First-principles data

[r2SCAN+U] Ca8Zn3CoSi8O28 in P-4: shear modulus = 38.1 GPa, Young's modulus = 101 GPa, Poisson ratio = 0.33, density = 3.40 g/cm³, hydrostatic bulk modulus = 98.7 GPa, universal anisotropy index = 0.73
[r2SCAN] SrNiRh2Ga4 in R-3m: shear modulus = 40.4 GPa, Young's modulus = 105 GPa, Poisson ratio = 0.31, density = 7.51 g/cm³, hydrostatic bulk modulus = 86.6 GPa, universal anisotropy index = 2.0
[r2SCAN+U] Cs2MnF5 in P4/mmm: shear modulus = 12.9 GPa, Young's modulus = 32.7 GPa, Poisson ratio = 0.27, density = 3.97 g/cm³, hydrostatic bulk modulus = 21.5 GPa, universal anisotropy index = 1.2
[r2SCAN] CaRhN in P4/mmm: shear modulus = 53.6 GPa, Young's modulus = 139 GPa, Poisson ratio = 0.30, density = 5.40 g/cm³, hydrostatic bulk modulus = 90.3 GPa, universal anisotropy index = 5.4
[r2SCAN] Sm3Mn4Sn4 in Immm: shear modulus = 45.7 GPa, Young's modulus = 113 GPa, Poisson ratio = 0.24, density = 7.46 g/cm³, hydrostatic bulk modulus = 71.8 GPa, universal anisotropy index = 0.27
[r2SCAN] MgHf4InN2 in P-6m2: shear modulus = 87.5 GPa, Young's modulus = 216 GPa, Poisson ratio = 0.23, density = 10.8 g/cm³, hydrostatic bulk modulus = 135 GPa, universal anisotropy index = 0.14
[r2SCAN] Nb12PtSn3 in Pmmm: shear modulus = 67.4 GPa, Young's modulus = 180 GPa, Poisson ratio = 0.33, density = 9.46 g/cm³, hydrostatic bulk modulus = 180 GPa, universal anisotropy index = 0.49
[r2SCAN] Co3NiAl4 in P4/mmm: shear modulus = 117 GPa, Young's modulus = 289 GPa, Poisson ratio = 0.23, density = 6.20 g/cm³, hydrostatic bulk modulus = 178 GPa, universal anisotropy index = 0.50
[r2SCAN] ordered Mg0.5Zn0.5Au in Fm-3m: shear modulus = 26.0 GPa, Young's modulus = 72.3 GPa, Poisson ratio = 0.39, density = 12.2 g/cm³, hydrostatic bulk modulus = 112 GPa, universal anisotropy index = 6.3
[r2SCAN] La2Y3Ni2 in C2/m: shear modulus = 20.0 GPa, Young's modulus = 51.5 GPa, Poisson ratio = 0.29, density = 5.76 g/cm³, hydrostatic bulk modulus = 40.4 GPa, universal anisotropy index = 0.30
[r2SCAN+rVV10] Pd3InSb8 in R-3: shear modulus = 31.4 GPa, Young's modulus = 83.8 GPa, Poisson ratio = 0.34, density = 8.00 g/cm³, hydrostatic bulk modulus = 85.0 GPa, universal anisotropy index = 0.74
[r2SCAN] Fe3Ir in Fm-3m: shear modulus = 94.1 GPa, Young's modulus = 247 GPa, Poisson ratio = 0.31, density = 11.7 g/cm³, hydrostatic bulk modulus = 222 GPa, universal anisotropy index = 0.37
[r2SCAN+rVV10] GeSeS in Pmm2: shear modulus = 13.9 GPa, Young's modulus = 36.2 GPa, Poisson ratio = 0.30, density = 4.19 g/cm³, hydrostatic bulk modulus = 22.7 GPa, universal anisotropy index = 21; vs experiment: GeSeS (β): density = 3.6 g/cm³ (phase obtained by shock compression)
[r2SCAN+U] Y2CoTiO6 in P21/c: shear modulus = 81.8 GPa, Young's modulus = 214 GPa, Poisson ratio = 0.31, density = 5.55 g/cm³, hydrostatic bulk modulus = 183 GPa, universal anisotropy index = 0.20
[r2SCAN] Sr2HfZrP4 in P2/m: shear modulus = 55.9 GPa, Young's modulus = 137 GPa, Poisson ratio = 0.22, density = 5.15 g/cm³, hydrostatic bulk modulus = 82.0 GPa, universal anisotropy index = 0.64
[r2SCAN] V3W2Mo3 in Immm: shear modulus = 96.7 GPa, Young's modulus = 258 GPa, Poisson ratio = 0.33, density = 11.4 g/cm³, hydrostatic bulk modulus = 257 GPa, universal anisotropy index = 0.47
[r2SCAN] Y2HfNiCu2Al3 in Amm2: shear modulus = 48.4 GPa, Young's modulus = 126 GPa, Poisson ratio = 0.30, density = 6.47 g/cm³, hydrostatic bulk modulus = 103 GPa, universal anisotropy index = 1.6
[r2SCAN+rVV10] C16H14CuO6 in P2_1/c: shear modulus = 9.1 GPa, Young's modulus = 23.3 GPa, Poisson ratio = 0.28, density = 1.81 g/cm³, hydrostatic bulk modulus = 17.5 GPa, universal anisotropy index = 0.84
[r2SCAN] Zr4TiZn3 in P4/mmm: shear modulus = 38.2 GPa, Young's modulus = 102 GPa, Poisson ratio = 0.34, density = 6.65 g/cm³, hydrostatic bulk modulus = 107 GPa, universal anisotropy index = 1.6
[r2SCAN] YScIrO6 in P-31c: shear modulus = 67.6 GPa, Young's modulus = 177 GPa, Poisson ratio = 0.31, density = 6.12 g/cm³, hydrostatic bulk modulus = 148 GPa, universal anisotropy index = 0.52
[r2SCAN] Fe2Co in P-3m1: shear modulus = 104 GPa, Young's modulus = 265 GPa, Poisson ratio = 0.28, density = 8.24 g/cm³, hydrostatic bulk modulus = 197 GPa, universal anisotropy index = 0.51
[r2SCAN] Na3GaS3 in P2_1/c: shear modulus = 11.1 GPa, Young's modulus = 29.6 GPa, Poisson ratio = 0.33, density = 2.49 g/cm³, hydrostatic bulk modulus = 28.0 GPa, universal anisotropy index = 1.2
[r2SCAN] CrMnIr6 in P4/mmm: shear modulus = 202 GPa, Young's modulus = 498 GPa, Poisson ratio = 0.23, density = 18.9 g/cm³, hydrostatic bulk modulus = 307 GPa, universal anisotropy index = 0.34
[r2SCAN] ordered ScIn0.2Al0.8 in P4/mmm: shear modulus = 40.4 GPa, Young's modulus = 104 GPa, Poisson ratio = 0.28, density = 3.76 g/cm³, hydrostatic bulk modulus = 79.5 GPa, universal anisotropy index = 8.0
[r2SCAN+rVV10] BaSe2F10 in C2/c: shear modulus = 14.1 GPa, Young's modulus = 36.6 GPa, Poisson ratio = 0.30, density = 4.46 g/cm³, hydrostatic bulk modulus = 29.1 GPa, universal anisotropy index = 0.90
[r2SCAN] ordered Ba0.25Sr0.5Ca0.25 in Pmm2: shear modulus = 5.1 GPa, Young's modulus = 13.4 GPa, Poisson ratio = 0.31, density = 2.65 g/cm³, hydrostatic bulk modulus = 11.6 GPa, universal anisotropy index = 9.1
[r2SCAN+rVV10] La6In2NF in Fm-3m: shear modulus = 37.0 GPa, Young's modulus = 92.9 GPa, Poisson ratio = 0.26, density = 6.83 g/cm³, hydrostatic bulk modulus = 63.5 GPa, universal anisotropy index = 0.16
[r2SCAN] Ti4CoN2 in Cmcm: shear modulus = 138 GPa, Young's modulus = 342 GPa, Poisson ratio = 0.24, density = 5.65 g/cm³, hydrostatic bulk modulus = 215 GPa, universal anisotropy index = 0.05
[r2SCAN] Ca3Mg2Ga4 in C2/m: shear modulus = 29.4 GPa, Young's modulus = 71.7 GPa, Poisson ratio = 0.22, density = 3.44 g/cm³, hydrostatic bulk modulus = 40.5 GPa, universal anisotropy index = 0.85
[r2SCAN] Y3RuRh2 in Cmmm: shear modulus = 47.2 GPa, Young's modulus = 125 GPa, Poisson ratio = 0.32, density = 8.03 g/cm³, hydrostatic bulk modulus = 118 GPa, universal anisotropy index = 0.20
[r2SCAN] GdPdCd in P-62m: shear modulus = 26.5 GPa, Young's modulus = 72.3 GPa, Poisson ratio = 0.36, density = 9.47 g/cm³, hydrostatic bulk modulus = 86.8 GPa, universal anisotropy index = 0.65
[r2SCAN] Ca2PbO4 in Pbam: shear modulus = 59.0 GPa, Young's modulus = 152 GPa, Poisson ratio = 0.29, density = 6.04 g/cm³, hydrostatic bulk modulus = 117 GPa, universal anisotropy index = 0.42